DFT results

BuPO3H2 adsorbed on TiN(111), with a full layer of O in the places of the next N, and H on one O in three, coverage 0.62 per nm², intact; r2SCAN+rVV10 (remark: an idealized termination); net Bader charge on the adsorbate: -0.02 e; work function change on adsorption: 0.10 eV